Computed values

Formula  System  Functional  Remark  Hf 4f7/2 XPS binding energy referred to the vacuum level of the surface before adsorption and calibrated to a single measured peak [eV]
hydroxylated monoclinic HfO$_{2}$($\bar{1}$11) surface (2.3 terminal OH/nm², 2.3 bridging OH/nm²)  surface Hf atom (bonded to 6 O, and to N of the adsorbate; 1.8 Å below the adsorbate-free surface's top heavy atom) beside intact adsorbed NMe3, adsorption density 0.76 nm⁻²  PBEsol ΔSCF on r2SCAN+rVV10 geometries  its lab check passed, but had no case like this; its calibration, in a metal, may not carry over; less sure for a transition metal in a compound  20.84
amorphous SiO$_{2}$ with 4.1 F atoms/nm²  Hf atom (in C4H12HfO4; bonded to 4 O, and to O of the surface) of reacted Hf(OMe)4 (split into C3H9HfO3 (on O) and CH3O (on Si)), adsorption density 0.69 nm⁻²  HSE06 ΔSCF on r2SCAN+rVV10 geometries  its lab check passed, but had no case like this; one small patch, and a learned potential made the glass; the surface is metastable, as it has a lower form; its calibration, in a metal, may not carry over; other products may be lower; less sure for a transition metal in a compound  22.02
a-Si$_{3}$N$_{4}$ with 4.3 NH$_{2}$ sites and 4.3 NH sites per nm² of surface  Hf atom (bonded to 4 Br, and to 2 N of the surface) of intact adsorbed HfBr4, adsorption density 0.86 nm⁻²  HSE06 ΔSCF on r2SCAN+rVV10 geometries  its lab check passed, but had no case like this; one small patch, and a learned potential made the glass; the surface is metastable, as it has a lower form; its calibration, in a metal, may not carry over; at best metastable, as a reacted form is lower; less sure, as electrons probably drifted into a level that the hole pulls down; less sure for a transition metal in a compound  21.13